As measured, Zn2P2S6 (C2/m) has an optical gap of 3.4 eV.
Q: What does GW (G₀W₀@r²SCAN) give for Zn$_{2}$P$_{2}$S$_{6}$ in No. 12 (start: r²SCAN)?
A: The calculated VBM–CBM gap is 3.58 eV.